DFT results

| Compound | Case | Functional | Remark | Result |
|---|---|---|---|---|
| atomic C on the N-terminated ε-TaN(10-11) surface | 1.2 × 10¹⁴ C atoms/cm², lowest-energy position | RPBE on rescaled rev-vdW-DF2 geometries | the same calculation in rev-vdW-DF2 missed its lab check on pure metals | adsorption energy (C taken from gaseous CH4 minus 2 H2, negative if exothermic) 2.12 eV |
| atomic B on the Si-terminated hexagonal MoSi2(10-11) surface | 1.4 × 10¹⁴ B atoms/cm², lowest-energy position | rev-vdW-DF2 | this method missed its lab check on pure metals | adsorption energy (B taken from gaseous BH3 minus 3/2 H2, negative if exothermic) -0.88 eV |